HSE06 gives interstitial O (O_i) in 4H-SiC (4H polytype, charge -1, spin 1/2, about Cs symmetry, nucleus: C with 4 Si at 1.88 to 1.90 Å, 3.6 Å from the atom with the most spin) (remark: this charge is never the stable one; probably depends on the cell's size) a ¹³C hyperfine A-tensor eigenvalue closest to zero of 32.0 MHz, a middle principal component of the carbon-13 HFC tensor (ordered by magnitude) of 32.3 MHz, a principal ¹³C hyperfine coupling constant of largest magnitude of 33.1 MHz and a part of the ¹³C hyperfine constant a_iso due to core-electron spin polarization of 0.78 MHz.